DFT results

formula; symmetry; system; theory; remark; result
rhombohedral ordered Cd0.25Zn0.75Se; R3m; +2.4% biaxial strain in the (11-20) plane, other dimensions held; r²SCAN; without LO-TO splitting; top zone-centre optical mode 221 cm^-1
MgAg2SnSe4; I-42m; -; HSE06; -; CBM effective mass 0.14 m₀
monoclinic LiTaNb2O8; Cm; -; PBEsol; -; "Hill shear modulus 48.83 GPa; E_Hill 129.4 GPa; frequency of the highest optical mode at Γ in the computed cell 951.9 cm^-1; LiNb3O8–LiTa3O8 mixing energy (Cm endmembers as reference) 7.966 meV atom⁻¹; Poisson's ratio from the Hill-averaged bulk and shear moduli 0.326; polycrystalline P-wave velocity 6.006 km/s"
PbSe2; I4/mcm; -; GFN1-xTB (tight binding); -; atomic volume 23.3 A^3/atom
B2 TiCu; Pm-3m; on the lattice of TiRu; r²SCAN; -; magnetic moment 0.47 Bohr magnetons per atom
HfZrHgIn; I4/mmm; at 15 GPa; rMS-RPBEl; -; average DOS within approximately ±0.2 eV of the Fermi level 0.669 states/eV per atom
rhombohedral Y4InAl2N7; R3m; on the lattice of Sc4InAl2N7; r2SCAN+rVV10; -; theoretical band-gap energy 0.85 eV
orthorhombic TaNiCo2Cu2; Imm2; -; HSE06; doubtful: the cell isn't fully relaxed; atomic volume 12.7 A^3/atom
rhombohedral Sr2Ir3Rh; R-3m; -; PBEsol; -; incompressibility 156 GPa
monoclinic Pt4PdAu; P2/m; -; optB88-vdW; -; average DOS within approximately ±0.4 eV of the Fermi level 1.330 states/eV per atom
tetragonal K3In2Br5; I4/mmm; -; PBEsol; -; incompressibility 18 GPa
MoPt2-type VNi2; -; -0.8% biaxial strain in the (010) plane; HSE12s; -; "average DOS within approximately ±0.2 eV of the Fermi level 0.593 states/eV per atom; mean magnitude of the group velocity on the Fermi surface 5.179 10⁵ m/s; elastic strain energy 0.983 meV atom⁻¹; average in-plane stress (tensile positive) -1.877 GPa"
2H-WS2; -; +1.2% shear strain between [0001] and [11-20]; PBEsol on HSE06 bands + spin-orbit coupling; -; "directionally averaged electron mobility at 300 K 217.2 cm2/V·s; hole mobility μh at 300 K (averaged over directions) 896.5 cm2/V·s"
tetragonal Ba2ScO4; I4/mmm; -; r²SCAN; doubtful; "phonon contribution to the basal-plane electrical resistivity at 300 K 105.5 μΩ·cm; phonon-limited resistivity along the c axis at 300 K 51.50 μΩ·cm; electron-phonon coupling constant λ 0.325; electronic mean free path ℓ at 300 K 2.986 nm"
hexagonal Ca2AuCuP2; P-6m2; -; r²SCAN; -; formation energy -0.98 eV/atom
CuAg2O; C2/m; -; PBEsol; -; atomic volume 13.3 A^3/atom
In4NP2Sb; P3m1; -; PBEsol; without LO-TO splitting; top zone-centre optical mode 506 cm^-1
rhombohedral SrMgSSe; R3m; -; PBEsol; -; static dielectric constant 14.0
cubic ZrV4W; F-43m; at 6 GPa; SevenNet-l3i5 (machine-learned potential); -; atomic volume 15.0 A^3/atom
orthorhombic Cd2ZnTe3; Cmc21; -; PET-OMat-S (machine-learned potential); -; "Hill shear modulus 15.33 GPa; E_Hill 40.38 GPa; Poisson's ratio from the Hill-averaged bulk and shear moduli 0.317; polycrystalline P-wave velocity 3.232 km/s; aggregate shear-wave velocity VS 1.672 km/s; θD from elastic constants 172.1 K"
tetragonal LaMo2Si2C; P4/mmm; -; r2SCAN+SOC; -; theoretical band-gap energy 0.00 eV
cubic Sr2ZrAlO6; Fm-3m; -; r²SCAN; -; atomic volume 12.5 A^3/atom
monoclinic NiSnSeS2; C2/m; -; r²SCAN; doubtful: it includes the strain energy of another functional's geometry; formation energy -0.36 eV/atom
Ag2MnZrSe4; Fmm2; -; optPBE-vdW; -; atomic volume 27.7 A^3/atom